First-principles data

Compound & Symmetry & Case & Functional & Result \\
\hline
Sc6NiRu & I4/mmm & - & r2SCAN & 3d orbital population per Sc atom (occupied states) 1.9; occupied Sc 3d band centre relative to EF -1.38 eV; 3d orbital population per Ni atom (occupied states) 8.8; occupied Ni 3d band centre relative to EF -2.44 eV; 4d orbital population per Ru atom (occupied states) 7.6; occupied Ru 4d band centre relative to EF -2.33 eV \\
Cs4(SH)2Se & I4/mmm & - & r2SCAN+rVV10 & energy separation between the two highest valence bands 0.08 eV \\
RhPSe & P21/c & - & r2SCAN shifted to the HSE06 gap & calculated optical absorption onset relative to Eg 0.62 eV; direct absorption edge (α = 10 μm⁻¹) 1.88 eV; α_dir(589 nm) 26 per μm; maximum theoretical PV efficiency for a 0.5-micrometer-thick absorber (direct absorption only) 15.7 % \\
BaV7O9 & P4/mmm & - & r2SCAN+U & ΔHf -2.21 eV atom⁻¹ \\
BaCoNb2O8 & P-1 & - & r2SCAN+U & EFG Vzz (Ba) -19.9 ×10²¹ V/m²; barium electric field gradient (EFG) asymmetry parameter 0.30; abs(CQ) for Ba 113 MHz; highest nuclear quadrupole resonance frequency of barium 57.6 MHz; EFG Vzz (Co) -13.4 ×10²¹ V/m²; cobalt electric field gradient (EFG) asymmetry parameter 0.72 \\
half-Heusler YNiSb & - & - & r2SCAN & mean Bader charge on yttrium atoms 1.63 e; mean Bader charge on nickel atoms -0.76 e; mean Bader charge on antimony atoms -0.87 e \\
Sr3Rh2Pd2Sb4 & P-3m1 & 121Sb Mössbauer spectrum & r2SCAN+rVV10 & average isomer shift relative to InSb 1.45 mm/s \\
Np2O2Br5 & C2/m & - & r2SCAN+U & Drude plasma frequency 1.21 eV; rms Fermi velocity ⟨v_F²⟩^(1/2) 3.00 ×10⁵ m/s; λ × ρ0 103 ×10⁻¹⁶ Ω m²; lowest Drude plasma frequency 0.36 eV; ωp,max 1.80 eV; ρλ product along the best axis 49.3 ×10⁻¹⁶ Ω m² \\
AgAuC4S4O12F12 & C2/c & - & r2SCAN+rVV10 & EFG Vzz (Ag) -4.53 ×10²¹ V/m²; silver electric field gradient (EFG) asymmetry parameter 0.02 \\
BiGaO3 & Pmc2_1 & - & r2SCAN & nearest-neighbour bond length d(Ga–O) 1.85 Å; nearest-neighbour bond length d(Bi–O) 2.19 Å \\
Mn3Pd4Cu & Fmmm & - & r2SCAN & g(EF) 0.23 per eV per atom \\
LaPdSn3 & I4mm & - & r2SCAN & EFG Vzz (La) -0.71 ×10²¹ V/m²; lanthanum electric field gradient (EFG) asymmetry parameter 0.00; abs(CQ) for La 3.54 MHz; highest nuclear quadrupole resonance frequency of lanthanum 0.758 MHz; EFG Vzz (Pd) -1.81 ×10²¹ V/m²; palladium electric field gradient (EFG) asymmetry parameter 0.00 \\
TaNb2W8 & C2/m & - & r2SCAN & W–W nearest-neighbor distance 2.74 Å; nearest-neighbour bond length d(Nb–W) 2.77 Å; nearest-neighbour bond length d(Ta–W) 2.77 Å \\
C16H18N4S2 & P2_1/c & - & r2SCAN+rVV10 & EFG Vzz (S) -19.9 ×10²¹ V/m²; sulfur electric field gradient (EFG) asymmetry parameter 0.80; abs(CQ) for S 33.4 MHz; highest nuclear quadrupole resonance frequency of sulfur 18.4 MHz \\
C5H11N2O5P & P-1 & - & r2SCAN+rVV10 shifted to the HSE06 gap & n (λ = 589 nm, E at 28° to a) 1.50; refractive index at 32° from [001] at a wavelength of 589 nm 1.68; refractive index at 589 nm in a direction 48° from the b axis 1.88 \\
TmCuAs2 & P4/nmm & - & r2SCAN & interband ε2 at 0.5 eV 24; interband ε2 at 0.75 eV 21; interband ε2 at 1 eV 12; interband ε2 at 1.25 eV 11; interband ε2 at 1.5 eV 11; interband ε2 at 2 eV 13 \\